DFT results

GdFe3(BO3)4 (R32) | r2SCAN+U | net magnetization: 0.00 μB per atom
C3H4N4Na2O7 (C2/c) | r2SCAN+rVV10 | heat of formation: -0.70 eV atom⁻¹
Bi4ZnAu3Ba2 (P-4m2) | r2SCAN+rVV10 | absolute value of the nuclear quadrupole coupling constant of zinc: 4.32 MHz | position of the highest-frequency peak in the zinc NQR spectrum: 1.30 MHz
Zn12Cu6Ni (R-3) | r2SCAN | electric field gradient Vzz at Ni: 4.57 ×10²¹ V/m² | Ni-site field-gradient asymmetry parameter: 0.00 | absolute value of the nuclear quadrupole coupling constant of nickel: 17.9 MHz | position of the highest-frequency peak in the nickel NQR spectrum: 8.94 MHz | electric field gradient Vzz at Cu: 2.76 ×10²¹ V/m² | Cu-site field-gradient asymmetry parameter: 0.95
AmCrBa2O6 (Fm-3m) | r2SCAN+U | electron effective mass mn* (density of states): 6.8 mₑ | NC (300 K): 4.4e+20 per cm³ | ΔE to next CB (same spin): 0.06 eV | energy offset to the CBM of the other spin channel: 1.55 eV | mh: 2.6 mₑ | density-of-states mass md* for holes: 7.2 mₑ
SrCu2Sn2 (I4/mmm) | r2SCAN | ωp: 5.69 eV | √⟨v_F²⟩: 9.41 ×10⁵ m/s | ρ0 × λ: 14.6 ×10⁻¹⁶ Ω m² | smallest intraband plasma frequency: 5.26 eV | largest principal plasma frequency: 6.45 eV | best-axis ρλ: 12.5 ×10⁻¹⁶ Ω m²
Bi2Pd4Sr (P42/mnm) | r2SCAN | absolute value of the nuclear quadrupole coupling constant of palladium: 31.1 MHz | position of the highest-frequency peak in the palladium NQR spectrum: 9.16 MHz | electric field gradient Vzz at Bi: -31.8 ×10²¹ V/m² | Bi-site field-gradient asymmetry parameter: 0.98 | absolute value of the nuclear quadrupole coupling constant of bismuth: 325 MHz | position of the highest-frequency peak in the bismuth NQR spectrum: 49.6 MHz
Ga2Pd2ScBa (P-3m1) | r2SCAN | heat of formation: -0.79 eV atom⁻¹